Simulation summary

At the DFT (r2SCAN) level, CaCoRhB2 (I-4m2) shows a formation enthalpy of -0.5 eV atom⁻¹. According to DFT (r2SCAN), La3Mg9Ag2 (Immm) has a ρλ product along the least favorable axis of 28.2 ×10⁻¹⁶ Ω m². According to DFT (r2SCAN), filled skutterudite SrRu4P12 has a 4d orbital population per Ru atom (occupied states) of 7.5, a centroid of the occupied Ru 4d PDOS (EF = 0) of -2.03 eV, a 3p orbital population per P atom (occupied states) of 3.4 and a centroid of the occupied P 3p PDOS (EF = 0) of -3.63 eV. At the r2SCAN+rVV10 level, Ca4SiI4 (C2/m) shows an E_hull of 0.0 meV/atom, an E_coh per atom of 3.61 eV atom⁻¹, a calculated density of 3.70 g cm⁻³ and a heat of formation with spin-orbit effects included of -1.430 eV atom⁻¹. At the r2SCAN+rVV10 level, Br6 K1 Na2 Tl3 (C2/m, no. 12) shows a zz component of the K electric-field-gradient tensor in its principal axis system of 0.95 ×10²¹ V/m², a ηQ(K) of 0.60, a magnitude of e²qQ/h at the K site of 1.38 MHz, a frequency of the uppermost K NQR line of 0.732 MHz, a zz component of the Na electric-field-gradient tensor in its principal axis system of -0.27 ×10²¹ V/m² and a ηQ(Na) of 0.56. At the DFT (r2SCAN) level, Al11 Mg17 Sn1 (Cm, no. 8) shows a 3p orbital population per Al atom (occupied states) of 3.0, a centroid of the occupied Al 3p PDOS (EF = 0) of -3.26 eV, a 5s orbital population per Sn atom (occupied states) of 1.6, a centroid of the occupied Sn 5s PDOS (EF = 0) of -7.78 eV, a 5p orbital population per Sn atom (occupied states) of 3.6 and a centroid of the occupied Sn 5p PDOS (EF = 0) of -3.53 eV. At the hybrid DFT (HSE06) level, Cs3La2DyS6 (C2/m) (remark: 4f levels left out) shows a calculated min. direct gap of 3.39 eV. At the DFT (r2SCAN) level, Cs1 Hf1 Mn1 S3 (Cmcm, no. 63) shows a saturation magnetization of 0.31 T and a spin polarization of the density of states at the Fermi level of -100 %.